Computed values

A surface Co atom (bonded to 9 Co, and to C and N of the adsorbate; 0.1 Å below the adsorbate-free surface's top heavy atom) beside intact adsorbed benzotriazole on bare (0001)-oriented cobalt surface (1.19 nm⁻² coverage) was studied in PBEsol ΔSCF on r²SCAN+rVV10 geometries (remark: its lab check passed, but had no case like this; its calibration, in a metal, may not carry over; about the mean of a spin-split line), where its EB(Co 2p3/2) (EF = 0, calibrated to one experimental line) equals 778.11 eV.